NbMo2N3 (space group P-6m2, No. 187), under biaxial strain of -1% in the (10-10) plane by r2SCAN → c-axis lattice parameter 17.02 Å, D_calc 8.906 g/cm^3, mean NN distance 2.178 Å, shortest Nb–neighbor distance in the first coordination shell 2.207 Å, largest Nb–ligand distance in the first coordination shell 2.214 Å, (10-10) out-of-plane strain 0.886 %
TiWCN (space group R3m) by WC → mean density of states in a window of roughly ±0.2 eV centred on E_F 0.341 states/eV per atom, mean carrier speed at the Fermi energy 6.175 10⁵ m/s
Pd4Bi3Sb (space group P-6m2, No. 187) by MACE-MPA-0 (machine-learned potential) → G_H 24.04 GPa, E_Hill 65.92 GPa, elastic stiffness c11 112.6 GPa, elastic stiffness c12 81.16 GPa, elastic stiffness c13 64.94 GPa, elastic stiffness c33 120.5 GPa
Ga2Al2N3As (space group P3m1, No. 156) by PET-OMat-S (machine-learned potential) → V/N 13.5 A^3/atom
GaAlO3 (space group R3c, No. 161), +1% axial strain in the [1-100] direction by MACE-MPA-0 (machine-learned potential) → V/N 9.4 A^3/atom
Al3B3N5P (space group P3m1, No. 156) by PET-MAD-S 1.6 (machine-learned potential) (remark: doubtful: it includes the strain energy of another functional's geometry) → ΔE_f -0.45 eV/atom
Li3In (space group Fm-3m, No. 225) by PBE+D3(BJ) (remark: without LO-TO splitting) → highest Γ-point phonon frequency 380 cm^-1
ZrTi3O8 (space group P2, No. 3), at 5 GPa by GFN1-xTB (tight binding) → V/N 9.4 A^3/atom
AgAuBi2 (space group Immm, No. 71), in the AgInBi2 lattice by PBE → mean density of states in a window of roughly ±0.2 eV centred on E_F 0.491 states/eV per atom, mean carrier speed at the Fermi energy 7.541 10⁵ m/s
NaTiO3 (space group P4mm) by PBEsol → D_calc 3.024 g/cm^3, mean NN distance 1.959 Å, cell length a 3.576 Å, c-axis lattice parameter 5.106 Å, average distance from the Na site to its 8 nearest neighbors 2.607 Å
Al3PAsSb (space group P3m1) by PET-OMat-S (machine-learned potential) → ΔE_f -0.36 eV/atom
FeCo2Pd (space group P4mm, No. 99), under biaxial strain of +2.4% in the (110) plane by EAM (force field) → strain energy 7.295 meV/atom, average of the two in-plane principal stresses (tension taken as positive) 3.660 GPa
KLaSn2O6 (space group P4/mmm, No. 123), +2% axial strain in the [001] direction by PBE+D3 (remark: doubtful) → hole eff. mass (directional harmonic avg.) 2.227 m₀
ScPbPCl2 (space group P-6m2) by rVV10 → lowest zone-centre optic mode frequency (negative when imaginary) -88.57 cm^-1
Pb3S2Se (space group I4/mmm, No. 139) by r2SCAN → hole eff. mass (directional harmonic avg.) 0.148 m₀
VMoH (space group Cm, No. 8) by PBEsol → ΔE_f -0.15 eV/atom
WMoSb2 (space group P-6m2, No. 187) by MACE-MPA-0 (machine-learned potential) → V/N 19.6 A^3/atom
Mg4CdZnAs4 (space group Pm, No. 6), ε_biax = -1.5% in the (100) plane, all other strains zero by HSE06@PBE → calculated smallest valence-to-conduction band gap at the same k-point 1.176 eV
Zr2FeAu3 (space group R-3m) by r2SCAN (remark: doubtful) → mean density of states in a window of roughly ±0.2 eV centred on E_F 0.869 states/eV per atom
Mn2Co4GeSb (space group R-3m, No. 166), under biaxial strain of -2% in the (0001) plane by PET-OMat-S (machine-learned potential) → strain energy 11.69 meV/atom, average of the two in-plane principal stresses (tension taken as positive) -7.545 GPa
VSn2S6 (space group P-3m1, No. 164) by rev-vdW-DF2 → V/N 21.1 A^3/atom
Al4PSb3 (space group P-4m2, No. 115), under +4.5% shear between [001] and [110] by PET-MAD-S 1.6 (machine-learned potential) → lowest zone-centre optic mode frequency (negative when imaginary) 60.44 cm^-1
cubic cadmium selenide (space group F-43m, No. 216), -3% axial strain in the [001] direction by bond-order (force field) → strain energy 3.063 meV/atom, applied uniaxial stress (σ > 0 for tension) -1.189 GPa
SnGe3Si2N8 (space group Pm, No. 6), under +1.5% shear between [001] and [010] by PBE (remark: doubtful) → hole eff. mass (directional harmonic avg.) 1.565 m₀